{"compound": "Ag3 Al8 Ba3", "space_group": "Immm", "method": "r2SCAN meta-GGA", "reflectance (450 nm) [%]": 59, "reflectance (550 nm) [%]": 54, "reflectance (633 nm) [%]": 55, "reflectance (650 nm) [%]": 54}
{"compound": "Ba1 Li1 Te2", "space_group": "P4/nmm", "method": "r²SCAN+rVV10", "reflectance (450 nm) [%]": 15, "reflectance (550 nm) [%]": 11, "reflectance (633 nm) [%]": 41, "reflectance (650 nm) [%]": 46}
{"compound": "As1 H1 Pd2 Sr1", "space_group": "Cmcm", "method": "r2SCAN meta-GGA", "reflectance (450 nm) [%]": 33, "reflectance (550 nm) [%]": 31, "reflectance (633 nm) [%]": 34, "reflectance (650 nm) [%]": 34}
{"compound": "Al2 Ir3 Mo1", "space_group": "P4/mmm", "method": "r2SCAN meta-GGA", "reflectance (450 nm) [%]": 50, "reflectance (550 nm) [%]": 57, "reflectance (633 nm) [%]": 56, "reflectance (650 nm) [%]": 56}
{"compound": "Ge4 La2 Rh1 Ru3", "space_group": "P4̄m2", "method": "r2SCAN meta-GGA", "reflectance (450 nm) [%]": 39, "reflectance (550 nm) [%]": 49, "reflectance (633 nm) [%]": 46, "reflectance (650 nm) [%]": 46}
{"compound": "Ca1 La1 Pd6", "space_group": "P6̄m2", "method": "r2SCAN meta-GGA", "reflectance (450 nm) [%]": 44, "reflectance (550 nm) [%]": 47, "reflectance (633 nm) [%]": 46, "reflectance (650 nm) [%]": 46}
{"compound": "AgMo6Te6", "space_group": "C2/m", "method": "r²SCAN+rVV10", "reflectance (450 nm) [%]": 48, "reflectance (550 nm) [%]": 42, "reflectance (633 nm) [%]": 44, "reflectance (650 nm) [%]": 43}
{"compound": "Ag1 Se3 Ta1", "space_group": "Cmcm", "method": "r2SCAN meta-GGA", "reflectance (450 nm) [%]": 41, "reflectance (550 nm) [%]": 39, "reflectance (633 nm) [%]": 38, "reflectance (650 nm) [%]": 38}
{"compound": "As1 Ca1 Ga1", "space_group": "Pnma", "method": "r2SCAN meta-GGA", "reflectance (450 nm) [%]": 43, "reflectance (550 nm) [%]": 44, "reflectance (633 nm) [%]": 42, "reflectance (650 nm) [%]": 41}
{"compound": "Ca2 Cu1 In1 Rh1", "space_group": "Imm2", "method": "r2SCAN meta-GGA", "reflectance (450 nm) [%]": 51, "reflectance (550 nm) [%]": 55, "reflectance (633 nm) [%]": 55, "reflectance (650 nm) [%]": 54}
{"compound": "Mo1 Pd1 Pt1", "space_group": "Pnma", "method": "r2SCAN meta-GGA", "reflectance (450 nm) [%]": 64, "reflectance (550 nm) [%]": 61, "reflectance (633 nm) [%]": 61, "reflectance (650 nm) [%]": 61}
{"compound": "Pd2 Pt1 Zn5", "space_group": "I4/mmm", "method": "r2SCAN meta-GGA", "reflectance (450 nm) [%]": 47, "reflectance (550 nm) [%]": 68, "reflectance (633 nm) [%]": 77, "reflectance (650 nm) [%]": 79}
{"compound": "ordered ScCd₀.₂Zn₀.₈", "space_group": "P4/mmm", "method": "r2SCAN meta-GGA", "reflectance (450 nm) [%]": 46, "reflectance (550 nm) [%]": 49, "reflectance (633 nm) [%]": 50, "reflectance (650 nm) [%]": 50}
{"compound": "Pt2 Sn2 Zn3", "space_group": "P6₃/mmc", "method": "r2SCAN meta-GGA", "reflectance (450 nm) [%]": 55, "reflectance (550 nm) [%]": 54, "reflectance (633 nm) [%]": 57, "reflectance (650 nm) [%]": 58}
{"compound": "Ru2 Y3", "space_group": "I4/mmm", "method": "r²SCAN+rVV10", "reflectance (450 nm) [%]": 42, "reflectance (550 nm) [%]": 47, "reflectance (633 nm) [%]": 52, "reflectance (650 nm) [%]": 53}
{"compound": "Au2 In4 Y3", "space_group": "C2/m", "method": "r2SCAN meta-GGA", "reflectance (450 nm) [%]": 49, "reflectance (550 nm) [%]": 51, "reflectance (633 nm) [%]": 52, "reflectance (650 nm) [%]": 53}
{"compound": "Cu1 Ga1 Nb6", "space_group": "Pm3̄", "method": "r2SCAN meta-GGA", "reflectance (450 nm) [%]": 59, "reflectance (550 nm) [%]": 61, "reflectance (633 nm) [%]": 65, "reflectance (650 nm) [%]": 66}
{"compound": "Mg3 Ni2 Y4", "space_group": "P2/m", "method": "r2SCAN meta-GGA", "reflectance (450 nm) [%]": 50, "reflectance (550 nm) [%]": 53, "reflectance (633 nm) [%]": 57, "reflectance (650 nm) [%]": 57}
{"compound": "C1 Ga1 Ti2", "space_group": "R3m", "method": "r2SCAN meta-GGA", "reflectance (450 nm) [%]": 46, "reflectance (550 nm) [%]": 46, "reflectance (633 nm) [%]": 47, "reflectance (650 nm) [%]": 47}
{"compound": "Fe1 Ta2 W1", "space_group": "Fm3̄m", "method": "r2SCAN meta-GGA", "reflectance (450 nm) [%]": 59, "reflectance (550 nm) [%]": 65, "reflectance (633 nm) [%]": 62, "reflectance (650 nm) [%]": 61}
{"compound": "Ba2PtCu6Ga", "space_group": "R-3m", "method": "r2SCAN meta-GGA", "reflectance (450 nm) [%]": 49, "reflectance (550 nm) [%]": 55, "reflectance (633 nm) [%]": 59, "reflectance (650 nm) [%]": 60}
{"compound": "Hf6TaSn", "space_group": "Pm-3", "method": "r2SCAN meta-GGA", "reflectance (450 nm) [%]": 53, "reflectance (550 nm) [%]": 56, "reflectance (633 nm) [%]": 61, "reflectance (650 nm) [%]": 62}
{"compound": "Pd1 Y6 Zn5", "space_group": "Immm", "method": "r2SCAN meta-GGA", "reflectance (450 nm) [%]": 44, "reflectance (550 nm) [%]": 45, "reflectance (633 nm) [%]": 49, "reflectance (650 nm) [%]": 49}
{"compound": "Nb4 Ta3 W4", "space_group": "C2/m", "method": "r2SCAN meta-GGA", "reflectance (450 nm) [%]": 53, "reflectance (550 nm) [%]": 55, "reflectance (633 nm) [%]": 57, "reflectance (650 nm) [%]": 57}